When the etch step (*Ge)(*GeH)2Ge(OH) + H2O(g) + NH3(g) → (*Ge)(*GeH)Ge(OH)2 + *GeH2 + NH3(g) (H2O breaking the Ge-Ge chain bond, with NH3 as the proton's relay) on Ge(110):H (1 H per top Ge) (1.36 nm² surface cell) is calculated with HSE06-D3(BJ)//r2SCAN+rVV10 (remark: its k-points omit Γ, so the gap may be too wide), the computed thin-slab bandgap (before the etch step, surface states included) is 2.47 eV, the pre-reaction highest occupied energy level of the slab with respect to vacuum is -5.30 eV, the LUMO level of the slab before the etch step (E_vac = 0) is -2.84 eV, the computed HOMO–LUMO gap of the thin slab at the transition state, including surface states is 2.34 eV, the computed thin-slab E_gap incl. surface states after reaction and desorption of any volatile product is 2.40 eV and the highest occupied eigenvalue of the reacted slab, referenced to the vacuum level, with no gas-phase products present is -5.28 eV.
We ran HSE06-D3(BJ)//r2SCAN+rVV10 on the etch step (*Si)3SiH + OH(g) → (*Si)3Si• + H2O(g) (OH• taking H) on Si(111):H (1 H per top Si) (1.15 nm² surface cell) (remark: its k-points omit Γ, so the gap may be too wide) and found that its computed thin-slab bandgap (before the etch step, surface states included) is 1.85 eV, its pre-reaction highest occupied energy level of the slab with respect to vacuum is -5.27 eV, its LUMO level of the slab before the etch step (E_vac = 0) is -3.42 eV, its computed thin-slab E_gap incl. surface states after reaction and desorption of any volatile product is 1.50 eV, its highest occupied eigenvalue of the reacted slab, referenced to the vacuum level, with no gas-phase products present is -5.30 eV and its vacuum-referenced energy of the slab's lowest unoccupied state after reaction and desorption of any volatile product is -3.80 eV.